DFT results

Calculations on Mg$_{2}$Pd$_{5}$ (space group C2/m, #12) with r2SCAN meta-GGA yield a mean linear thermal expansion at 300 K in the full quasi-harmonic approximation by r2SCAN of 14.9 10⁻⁶/K and a share of the positive part of the expansion at 300 K that modes with a negative Grüneisen parameter cancel, by r2SCAN of 0.00 %.